compound & space group & system & method & remark & result \\
\hline
amorphous In-Ga-Zn-O (In:Ga:Zn = 1:1:2) & - & O atom (bonded to 1 In, 2 Ga and 1 Zn; to 2 Ga and 1 Zn without the defect; 3.61 Å from the defect) at an O vacancy (charge +2; the missing O was bonded to 1 In and 2 Ga; nearest metals Ga at 1.8 Å, In at 2.4 Å, Ga at 2.7 Å, Ga at 3.2 Å and In at 3.6 Å) & LAK on r2SCAN geometries & such values missed their lab check; a learned potential made the glass & ¹⁷O NMR quadrupolar coupling parameter C_Q 2.63 MHz \\
Si(100)-(2×1), with one H on each dimer atom & - & band of the skeletal bend at C bonded to two C and O (mixed with the rock of CH3 bonded to C; C-C stretch of CH bonded to two C; the highest in wavenumber of 4 such; 2 modes per cell) at the reacting site after the step Si-H* + Ir(acac)3 → Si-Ir(acac)2* + Hacac, 1.2 nm² cell & r2SCAN+rVV10 & the product may have lower forms & weight of the assigned motion in the band 44 % \\
gaseous YCl2(NEt2) & - & name: dichloro(diethylamido)yttrium & binary-encounter-Bethe (BEB) theory on Hartree-Fock orbitals with an ωB97M-V threshold & not checked against measurements & Maxwellian electron-impact ionization rate coefficient at T$_e$ = 2 eV 6.4e-16 m³/s; Maxwellian electron-impact ionization rate coefficient at T$_e$ = 3 eV 4.8e-15 m³/s; Maxwellian electron-impact ionization rate coefficient at T$_e$ = 5 eV 3e-14 m³/s; Maxwellian electron-impact ionization rate coefficient at T$_e$ = 10 eV 1.6e-13 m³/s \\
ordered ZnSe$_{0.25}$S$_{0.75}$ & P$\bar{4}$3m, #215 & Zr$_{Zn}$ center, alloy with an ordered atomic arrangement & DD-RSH-CAM & - & most positive thermodynamically stable charge state 2 e \\
atomic H on Ni$_2$Si(100) (δ phase, axes b < a < c, Ni-terminated) precovered with 5.7 Cl per square nanometre & - & slab area 1.05 × 10⁻¹⁴ cm² per cell & rev-vdW-DF2 & this method missed its lab check on clean surfaces & H$_2$(g)-referenced formation energy -0.28 eV; ΔΔE_ads vs. clean surface (positive = weaker binding) -0.01 eV \\
perovskite BaZrO3 with 1 Zn for Zr and 2 Ta for Zr in 8 formula units & - & lowest arrangement found, stress-free, space group P4/m, pseudocubic axes a ≤ b ≤ c, single domain at 0 K and fixed strain & DFT-LDA & the same calculation in r2SCAN+rVV10 missed its lab check & average static permittivity ⟨ε$_s$⟩ 54.3; ε$_s$ along a 47.5; static dielectric constant along b 57.7; static ε$_r$ along c 57.7 \\
In-doped polar orthorhombic HfO$_2$ (Pca2₁) with In on 6.25% of cation sites and charge-compensating vacancies on 1.56% of O sites & - & lattice-matched to the polar phase's (001) plane under +2% biaxial strain, own minimum-energy orientation, cation disorder from a single Hf$_{30}$In$_2$O$_{63}$ SQS & r2SCAN+rVV10 & - & effective coordination number of In 6.0; average bond length of In 2.191 Å; effective coordination number of Hf 6.6; average bond length of Hf 2.137 Å; effective coordination number of O 3.4; average bond length of O 2.139 Å \\
wurtzite gallium nitride & P6$_3$mc, #186 & O$_{N}$–Cd$_{Ga}$ complex, most stable geometry for each charge state & r2SCAN meta-GGA & not checked against measurements & relaxation volume ΔV$_{rel}$ of the 0 charge state 8.1 Å3; slope of the defect formation energy versus biaxial strain in the (001) plane (tensile positive) for charge state 0 -156 meV/%; strain derivative of the defect formation energy for uniaxial stress along [100] (tensile strain positive), charge state 0, minimum over defect orientations -53 meV/%; dE_f/dε for uniaxial stress ∥ [100] (ε > 0 in tension, q = 0, max. over orientations) -52 meV/% \\
H-passivated Ge(111), one H per top Ge & - & reaction Ge-H* + AlMe3 → Ge-AlMe2* + CH4 (ligand exchange on a hydrogen-ended surface), slab model with a 1.25 nm² lateral cell & rev-vdW-DF2//r2SCAN+rVV10 & not checked against measurements & transition-state energy relative to the adsorbed state 0.78 eV; E$_{TS}$ relative to separated reactants 0.34 eV; activation energy of the reverse reaction starting from the adsorbed products 1.42 eV; overall energy barrier including desorption (largest rise from any state to a later one) 0.78 eV \\
NH$_2$/NH-terminated β-Si$_3$N$_4$(0001) (6.0 and 6.0 nm⁻², respectively) & - & reaction N-H* + SnCl4 → N-SnCl3* + HCl (first ligand exchange), simulation box cross-sectional area: 1.50 nm2 & rev-vdW-DF2//r2SCAN+rVV10 & not checked against measurements & adsorption energy E$_{ads}$ of the reactant (negative = exothermic) -1.04 eV; net energy change from isolated reactants to isolated products 0.17 eV; relative energy of the adsorbed product state before desorption (separated reactants = 0) 0.12 eV; E$_{des}$ of the gas-phase product 0.05 eV \\
InGaZnO$_4$ quenched into the amorphous state at 3 K ps⁻¹ & - & O atom (bonded to 1 In, 1 Ga and 1 Zn; 2.68 Å from the defect) at interstitial H (charge +1; as a hydroxyl; nearest metals Ga at 2.2 Å, Zn at 2.4 Å, Zn at 2.4 Å, Zn at 2.5 Å and In at 2.7 Å) & r2SCAN meta-GGA & not checked against measurements; a learned potential made the glass; without the cell's charged background, about 0.2 eV higher per unit of positive charge; with the core hole its sign may differ & initial-state contribution to the O 1s binding energy shift from the average over O atoms in the defect-free film -0.22 eV; initial-state O 1s core-level binding energy shift relative to the same atom in the defect-free structure 0.07 eV \\
non-crystalline Ru$_{45}$W$_{30}$N$_{25}$ & - & melt-quench model, fixed atomic positions & LDA + Kubo-Greenwood on PBEsol geometries & the same calculation in r2SCAN missed its lab check on glasses; a learned potential made the glass & residual electrical resistivity 155 uOhm cm \\
B transport along the Σ9 (221)[1$\bar{1}$0] symmetric tilt GB in bcc W & - & - & DFT (PBEsol) & the same calculation in r2SCAN missed its lab check & total activation energy for diffusion along [1$\bar{1}$0] 1.42 eV; total activation energy for diffusion along [11$\bar{4}$] 2.50 eV; activation energy in the easiest direction minus the bulk value -0.18 eV; minimum Q$_{gb}$ plus segregation energy, relative to lattice diffusion -3.74 eV \\
Cu2O & Pn-3m & interstitial H, net spin 0 μB at charge +1 and 1 μB at charge 0, in a metastable form at charge 0 & HSE06 hybrid DFT & one vibration describes it poorly; from an extrapolated curve; such values missed their lab check & electron–phonon coupling strength (Huang–Rhys factor) in charge state 0, from the geometry of charge state +1 62 \\
otherwise clean AlAs(110) & - & reaction H* + H* → H2(g) (recombinative desorption) at two top atoms that face each other across a trough (Al-H and As-H), 1.36 nm² cell & transition-state theory on rev-vdW-DF2//r2SCAN+rVV10 & r2SCAN+rVV10 missed its lab check on barriers & common logarithm of the barrier-crossing rate coefficient in s⁻¹ at 400 °C 9.5; common logarithm of the barrier-crossing rate coefficient in s⁻¹ at 550 °C 10.2; common logarithm of the barrier-crossing rate coefficient in s⁻¹ at 700 °C 10.6 \\
single Pt adatom on 4H-SiC(0001), with one H on each top Si atom & - & - & rev-vdW-DF2 & the same calculation in r2SCAN+rVV10 missed its lab check on barriers; it has partly or wholly broken a bond of the surface & lowest hopping diffusion barrier 0.255 eV \\
(101)-oriented alpha-cristobalite SiO$_2$ with 4.9 Q3 Si-OH surface sites per nm² & - & band of the O-H stretch of OH bonded to Hf (the 2nd highest in wavenumber of 3 such; one mode per cell) at the reacting site before the step Hf-O-H* + InMe3 → Hf-O-InMe2* + CH4 (earlier: HfCl4 binds at O-H and loses Cl as HCl, then H2O replaces the grafted group's Cl with OH, releasing HCl (three times)), computational cell 1.6 nm² in area & rev-vdW-DF2 & such values missed their lab check in r2SCAN+rVV10 & harmonic frequency 3728 cm^-1 \\
InAs (F-43m) at a substitutional Ca doping level of 2.8×10²⁰ cm⁻³ (In-site dopant fraction x = 1.56%) & - & ordered neutral dopants, r2SCAN+rVV10 lattice parameters of the pristine host, spin-orbit coupling neglected & TASK on r2SCAN geometries & not checked against measurements & ΔE$_{VBM}$ (doped minus undoped, host cores aligned) 0.015 eV; unfolded spectral weight of the valence band maximum 97 %; Ca contribution to the valence band maximum 1.0 %; shift of the conduction band minimum on doping, referenced to the host atomic cores 0.065 eV; unfolded spectral weight of the conduction band minimum 95 %; CBM weight on Ca 0.1 % \\
amorphous Ga-Zn mixed oxide with a molar Ga-to-Zn ratio of 1:1 & - & Ga atom (neighbours O at 1.85, 1.92 and 1.96 Å; H at 1.54 Å; nearest metal Ga at 2.91 Å; 1.54 Å from the defect) at interstitial H (charge -1; as H on metal; nearest metals Ga at 1.5 Å, Zn at 2.8 Å, Zn at 2.9 Å, Ga at 3.1 Å and Ga at 3.2 Å) & HSE06 ΔSCF on r2SCAN geometries & not checked against measurements; a learned potential made the glass; usually not the lowest form at this charge; without the cell's charged background, about 0.2 eV higher per unit of positive charge & ΔBE(Ga 2p) relative to the Ga mean in the defect-free film -0.51 eV \\
rutile germanium dioxide & - & As$_{Ge}$ center, charge 0, spin 1/2, about D2h symmetry, nucleus: As with 6 O at 1.93 to 1.96 Å, part of the defect and with the most spin & PBEsol on HSE06 geometries & this charge is never the stable one; the sign means little, as η is near 1 & C$_Q$(⁷⁵As) -23.2 MHz \\
ordered In$_{0.25}$Al$_{0.75}$P & P$\bar{4}$3m, #215 & Pd$_{Al}$ center, alloy with an ordered atomic arrangement & r2SCAN meta-GGA & the spin is unsure & number of unpaired spins in charge state +2 1; number of unpaired spins in charge state +1 0.0; number of unpaired spins in charge state 0 1; number of unpaired spins in charge state -2 1; Pd local moment for q = +2 (PAW sphere) 0.19 μ_B; Pd local moment for q = 0 (PAW sphere) 0.28 μ_B \\
β-gallium oxide & - & Be$_{Ga}$ center, charge 0, spin 1/2, on the Ga site with 4 O at a mean 1.84 Å, about Cs symmetry, nucleus: O with 1 Be at 1.60 Å and 2 Ga at 1.83 to 1.94 Å, 2.69 Å from the atom with the most spin, mean of 2 alike & r2SCAN on HSE06 geometries & - & ¹⁷O quadrupolar coupling constant C$_Q$ 5.13 MHz; net unpaired spin inside the atomic Voronoi polyhedron 0.039 electrons \\
ferroelectric orthorhombic hafnium oxide & - & Zr$_{Hf}$–Y$_{Hf}$ complex, charge 0, spin 1/2, about C1 symmetry, nucleus: Y with 7 O at 2.15 to 2.43 Å, part of the defect, 4.67 Å from the atom with the most spin & PBEsol on HSE06 geometries & the electron may be partly the host's own; the isotropic part lacks core polarization & ⁸⁹Y Fermi contact coupling a$_{iso}$ -1.15 MHz; axial component b of the ⁸⁹Y hyperfine tensor (where A∥ = a + 2b) -1.66 MHz \\
layered hexagonal (held flat) AlN with Si on 2.08% of the cation sites and C on 2.08% of the anion sites & - & stress-free, one quasi-random Al47SiCN47 cell & HSE06 on r2SCAN+rVV10 geometries & not checked against measurements & relative energy with respect to the wurtzite phase 229.5 meV per formula unit \\